## magnesium oxide (100) [Fm-3m]/silicon(100) [Fd-3m] heterojunction
r2SCAN+rVV10 with HSE06 band edges results
valence-band offset (MgO minus Si): -3.72 eV
conduction-band offset (MgO minus Si): 1.86 eV

## Pm-3m SrTiO3(100) on Fm-3m Ba2MgWO6(100)
r2SCAN+rVV10 with HSE06 band edges results
valence-band offset (SrTiO3 minus Ba2MgWO6): 0.505 eV
conduction-band offset (SrTiO3 minus Ba2MgWO6): -0.449 eV

## indium arsenide (110) [F-43m]/arsenic telluride (201) [C2/m] heterojunction
r2SCAN+rVV10 with HSE06 band edges results
valence-band offset (InAs minus As2Te3): 0.197 eV
conduction-band offset (InAs minus As2Te3): -0.177 eV

## potassium trisulfide (110) [Cmc21]/tin dioxide (100) [P42/mnm] heterojunction
r2SCAN+rVV10 with HSE06 band edges results
valence-band offset (K2S3 minus SnO2): 2.59 eV
conduction-band offset (K2S3 minus SnO2): 2.11 eV

## actinium oxychloride (001) [P4/nmm]/barium stannate (100) [Pm-3m] heterojunction
r2SCAN+rVV10 with HSE06 band edges results
valence-band offset (AcOCl minus BaSnO3): -1.65 eV
conduction-band offset (AcOCl minus BaSnO3): 1.45 eV

## F-43m InSb(100) on Fm-3m SrTe(100)
r2SCAN+rVV10 with HSE06 band edges results
valence-band offset (InSb minus SrTe): 1.26 eV
conduction-band offset (InSb minus SrTe): -0.851 eV

## Pm-3m Na3OCl(100) on Cmce P(010)
r2SCAN+rVV10 with HSE06 band edges results
valence-band offset (Na3OCl minus P): -1.78 eV
conduction-band offset (Na3OCl minus P): 1.48 eV

## SrIn2P2(10-10) [P63/mmc]/RbYS2(10-14) [R-3m] heterojunction
r2SCAN+rVV10 with HSE06 band edges results
valence-band offset (SrIn2P2 minus RbYS2): 3.23 eV
conduction-band offset (SrIn2P2 minus RbYS2): 1.01 eV

## Ge4As2Te7(0001) [R-3m]/terbium vanadate (100) [I41/amd] heterojunction
r2SCAN+rVV10 with HSE06 band edges results
remark: 4f levels left out
valence-band offset (Ge4As2Te7 minus TbVO4): 3.94 eV
conduction-band offset (Ge4As2Te7 minus TbVO4): -0.351 eV

## yttrium orthosilicate (20-1) [C2/c]/zirconium disulfide (0001) [P-3m1] heterojunction
r2SCAN+rVV10 with HSE06 band edges results
valence-band offset (Y2SiO5 minus ZrS2): -1.79 eV
conduction-band offset (Y2SiO5 minus ZrS2): 3.10 eV

## cesium lead bromide (110) [Pm-3m]/germanium(110) [Fd-3m] heterojunction, lattice match 2
r2SCAN+rVV10 with HSE06 band edges results
valence-band offset (CsPbBr3 minus Ge): -0.562 eV
conduction-band offset (CsPbBr3 minus Ge): -0.211 eV

## Sr2PdO3(001) [Immm]/gallium arsenide (111)B [F-43m] heterojunction
r2SCAN+rVV10 with HSE06 band edges results
valence-band offset (Sr2PdO3 minus GaAs): -0.972 eV
conduction-band offset (Sr2PdO3 minus GaAs): -0.247 eV

## K2HgO2(001) [I4/mmm]/germanium(100) [Fd-3m] heterojunction
r2SCAN+rVV10 with HSE06 band edges results
valence-band offset (K2HgO2 minus Ge): -1.99 eV
conduction-band offset (K2HgO2 minus Ge): 0.621 eV

## iridium trifluoride (10-11) [R-3c]/Ca3BiN(100) [Pm-3m] heterojunction
r2SCAN+rVV10 with HSE06 band edges results
valence-band offset (IrF3 minus Ca3BiN): -2.40 eV
conduction-band offset (IrF3 minus Ca3BiN): 0.126 eV

## magnesium aluminate (110) [Fd-3m]/copper niobium sulfide (110) [P-43m] heterojunction
r2SCAN+rVV10 with HSE06 band edges results
valence-band offset (MgAl2O4 minus Cu3NbS4): -1.77 eV
conduction-band offset (MgAl2O4 minus Cu3NbS4): 2.93 eV

## I4/mmm Sr4P2O(110) on P-3m1 Nd2O3(0001)
r2SCAN+rVV10 with HSE06 band edges results
remark: 4f levels left out
valence-band offset (Sr4P2O minus Nd2O3): 3.22 eV
conduction-band offset (Sr4P2O minus Nd2O3): -0.148 eV

## R-3m NaHoS2(0001) on P-3m1 SnSe2(0001)
r2SCAN+rVV10 with HSE06 band edges results
remark: 4f levels left out
valence-band offset (NaHoS2 minus SnSe2): 0.775 eV
conduction-band offset (NaHoS2 minus SnSe2): 2.62 eV

## zinc pyrovanadate (110) [C2/m]/molybdenum disulfide (0001) [R3m] heterojunction
r2SCAN+rVV10 with HSE06 band edges results
valence-band offset (Zn2V2O7 minus MoS2): -2.43 eV
conduction-band offset (Zn2V2O7 minus MoS2): -0.388 eV

## magnesium orthosilicate (101) [Pnma]/barium stannate (100) [Pm-3m] heterojunction
r2SCAN+rVV10 with HSE06 band edges results
valence-band offset (Mg2SiO4 minus BaSnO3): -0.655 eV
conduction-band offset (Mg2SiO4 minus BaSnO3): 3.54 eV

## silver oxide (100) [Pn-3m]/tin diselenide (0001) [P-3m1] heterojunction
r2SCAN+rVV10 with HSE06 band edges results
valence-band offset (Ag2O minus SnSe2): 0.566 eV
conduction-band offset (Ag2O minus SnSe2): 0.328 eV

## aluminum phosphide (100) [F-43m]/zirconia(100) [P42/nmc] heterojunction, lattice match 2
r2SCAN+rVV10 with HSE06 band edges results
valence-band offset (AlP minus ZrO2): 3.26 eV
conduction-band offset (AlP minus ZrO2): -0.165 eV

## La2GeI2(0001) [R-3m]/molybdenum ditelluride (0001) [P63/mmc] heterojunction
r2SCAN+rVV10 with HSE06 band edges results
valence-band offset (La2GeI2 minus MoTe2): -0.0564 eV
conduction-band offset (La2GeI2 minus MoTe2): -0.629 eV

## gallium antimonide (110) [F-43m]/zirconium triselenide (001) [P21/m] heterojunction
r2SCAN+rVV10 with HSE06 band edges results
valence-band offset (GaSb minus ZrSe3): 0.556 eV
conduction-band offset (GaSb minus ZrSe3): 0.224 eV

## zirconium germanate (001) [I41/a]/indium monoselenide (0001) [P63/mmc] heterojunction
r2SCAN+rVV10 with HSE06 band edges results
valence-band offset (ZrGeO4 minus InSe): -3.17 eV
conduction-band offset (ZrGeO4 minus InSe): 1.53 eV

## I41/a SrZnF4(001) on Fd-3m Ge(100)
r2SCAN+rVV10 with HSE06 band edges results
valence-band offset (SrZnF4 minus Ge): -6.29 eV
conduction-band offset (SrZnF4 minus Ge): 0.697 eV

## indium disilicate (010) [C2/m]/silver gallium selenide (110) [I-42d] heterojunction
r2SCAN+rVV10 with HSE06 band edges results
valence-band offset (In2Si2O7 minus AgGaSe2): -2.57 eV
conduction-band offset (In2Si2O7 minus AgGaSe2): 0.822 eV

## magnesium orthosilicate (100) [Pnma]/aluminum nitride (10-10) [P63mc] heterojunction
r2SCAN+rVV10 with HSE06 band edges results
valence-band offset (Mg2SiO4 minus AlN): -1.56 eV
conduction-band offset (Mg2SiO4 minus AlN): -0.418 eV

## zinc tin phosphide (110) [I-42d]/barium titanate (010) [Amm2] heterojunction
r2SCAN+rVV10 with HSE06 band edges results
valence-band offset (ZnSnP2 minus BaTiO3): 3.20 eV
conduction-band offset (ZnSnP2 minus BaTiO3): 1.41 eV

## Immm Na2PtO2(011) on P21/m TiS3(10-1)
r2SCAN+rVV10 with HSE06 band edges results
valence-band offset (Na2PtO2 minus TiS3): 0.0914 eV
conduction-band offset (Na2PtO2 minus TiS3): 2.19 eV

## silicon carbide (110) [F-43m]/indium arsenide (110) [F-43m] heterojunction
r2SCAN+rVV10 with HSE06 band edges results
valence-band offset (SiC minus InAs): -1.01 eV
conduction-band offset (SiC minus InAs): 0.925 eV

## lanthanum tantalate (100) [P21/c]/aluminum phosphide (110) [F-43m] heterojunction
r2SCAN+rVV10 with HSE06 band edges results
valence-band offset (LaTaO4 minus AlP): -2.99 eV
conduction-band offset (LaTaO4 minus AlP): -0.255 eV

## HZO(001) [P-1] [baddeleyite (001)]/hafnium oxide (010) [Pbca] heterojunction
r2SCAN+rVV10 with HSE06 band edges results
valence-band offset (HfZrO4 minus HfO2): 0.496 eV
conduction-band offset (HfZrO4 minus HfO2): -0.145 eV